DFT results

Zr12O23 in P1 | r2SCAN | magnetic moment 0.0 μB/atom
Ta$_{16}$Ni$_{3}$Si$_{4}$ in No. 89 | r2SCAN | magnetic moment 0.0 μB/atom